With r2SCAN+rVV10, we obtain for C9H8N2O2S in P21 a n(C 2p) per atom summed over filled states of 2.6, a normalized first moment of the occupied C 2p projected density of states about the VBM of -5.14 eV, a n(H 1s) per atom summed over filled states of 0.7, a normalized first moment of the occupied H 1s projected density of states about the VBM of -6.02 eV, a n(O 2p) per atom summed over filled states of 4.3 and a normalized first moment of the occupied O 2p projected density of states about the VBM of -5.77 eV.
Calculations on Pd15Hf4Mg in P4/mmm, No. 123 with r²SCAN yield a calculated energy band gap of 0.00 eV.
Calculations on ZnTl3Rb3F8 in R-3m, No. 166 with r2SCAN + SOC yield an electronic band gap at the r2SCAN+SOC level of 3.87 eV.
Calculations on PdRh2Nb3 in P4/mmm, No. 123 with r²SCAN yield an ε′(633 nm) of -5.7 and an imaginary dielectric function ε2(633 nm) of 31.
With r2SCAN+U, we obtain for Sn2Ti3Mn3Li4O16 in Cm, No. 8 an average Bader volume of Li of 3.1 Å3, an average Bader volume of Mn of 8.6 Å3, an average Bader volume of Ti of 6.8 Å3, an average Bader volume of Sn of 10.3 Å3 and an average Bader volume of O of 13.9 Å3.
With r2SCAN+rVV10, we obtain for Cs2GeSe4 in C2/m, No. 12 a conduction-band effective mass of 0.97 m₀.
With r²SCAN, we obtain for Rh5Ca12 in I4/m, No. 87 an unscreened plasma frequency of 2.21 eV, a vF,rms of 3.87 ×10⁵ m/s, an electrical resistivity times electron MFP of 40.6 ×10⁻¹⁶ Ω m², a plasma frequency along the direction where it is lowest of 2.10 eV, a ħω_p (max) of 2.41 eV and a resistivity scaling figure of merit ρλ for the best axis of 34.0 ×10⁻¹⁶ Ω m².
With r²SCAN, we obtain for Heusler Pd2MnGe in Fm-3m a bulk modulus B0 of 148 GPa.
With r²SCAN, we obtain for Sc4GeSe2S in P2/m, No. 10 a second-order elastic constant C44 of 71.6 GPa, a second-order elastic constant C55 of 70.9 GPa, a second-order elastic constant C66 of 59.6 GPa, a second-order elastic constant C15 of -18.5 GPa, a second-order elastic constant C25 of 18.7 GPa and a second-order elastic constant C35 of 1.0 GPa.
Calculations on Ba4YbRu3O12 in Cm with HSE06 yield a calculated energy band gap of 1.48 eV.
Calculations on KNi3P3O11 in P2_1/c, No. 14 with r2SCAN+U yield a conduction-band density-of-states effective mass of 31 m₀, a Nc at room temperature of 4.3e+21 cm⁻³, an energy separation to the next conduction band of the same spin of 0.00 eV, a hole mass of 20 m₀, a hole density-of-states effective mass of 11 m₀ and a NV (300 K) of 9.3e+20 cm⁻³.
With r2SCAN+rVV10, we obtain for TiSc2Te4 in C2/m, No. 12 an effective mass of holes at 14° to the a-axis of 0.88 m₀, a hole eff. mass (b direction) of 0.90 m₀ and an effective mass of holes at 14° to the ab-plane normal of 1.4 m₀.
With r²SCAN, we obtain for FeCo5Ga4 in P4/mmm an ε″ (interband, 0.5 eV) of 29, an ε″ (interband, 0.75 eV) of 24, an ε″ (interband, 1 eV) of 19, an ε″ (interband, 1.25 eV) of 23, an ε″ (interband, 1.5 eV) of 22 and an ε″ (interband, 2 eV) of 21.
With HSE06, we obtain for Gd2SrF8 in C2/m, No. 12 a calculated energy band gap of 9.20 eV.
Calculations on Al2Au3NiHf2 in P3m1, No. 156 with r²SCAN yield an ε″ (interband, 3 eV) of 17 and an ε″ (interband, 5 eV) of 10.
Calculations on WMn2Sr3O9 in P-3m1, No. 164 with r2SCAN+U yield an E_f of -2.72 eV/atom.
With r²SCAN, we obtain for SnZn4Au4 in I4/m, No. 87 a bare intraband plasma frequency ħω_p of 7.20 eV, a minimum Drude plasma frequency over polarization directions of 7.13 eV, a lowest volume plasmon energy Ep of 11.17 eV, a Q_LSP (−ε′/ε″) at 633 nm of 1.4, an opaque-surface solar absorptance α_sol of 18 % and a visible light transmission (VLT) through a 10 nm film of 18 %.
Calculations on InAgGe2O6 in C2/c, No. 15 with r²SCAN yield a minimum germanium–oxygen bond distance d_min of 1.71 Å, a minimum indium–oxygen bond distance d_min of 2.04 Å and a minimum silver–oxygen bond distance d_min of 2.40 Å.
Calculations on Al5ZnAg6 in C2/m, No. 12 with r²SCAN yield a N_4d(EF) of Ag in states/(eV·Ag atom) of 0.067, a N_3d(EF) of Zn in states/(eV·Zn atom) of 0.011 and a N_3p(EF) of Al in states/(eV·Al atom) of 0.34.
With r²SCAN, we obtain for Sc2TmK3O6 in C2/m, No. 12 an electron effective mass along the b axis of 0.76 m₀, an effective mass of conduction electrons along a direction inclined 15° to the reciprocal lattice vector a* of 0.78 m₀ and an electron effective mass along a direction 15° from [001] of 0.85 m₀.
With r2SCAN+rVV10, we obtain for AgCe3K4S8 in R-3m, No. 166 a net spin moment of 0.06 Bohr magnetons per atom.
With r²SCAN, we obtain for Au2K2Cs2O in C2/m, No. 12 a Vzz(Cs) of -13.1 ×10²¹ V/m², an EFG asymmetry parameter η at the Cs site of 0.96, a size of the Cs NMR quadrupolar coupling CQ of 1.09 MHz, a highest ν_NQR(Cs) of 0.209 MHz, a Vzz(K) of -5.38 ×10²¹ V/m² and an EFG asymmetry parameter η at the K site of 0.04.
Calculations on In5ZnMg4 in P-1, No. 2 with r²SCAN yield a DOS at EF of 0.34 per eV per atom.
Calculations on ScCu5Ga2 in P4/mmm with r²SCAN yield a worst-axis ρ0λ of 16.9 ×10⁻¹⁶ Ω m².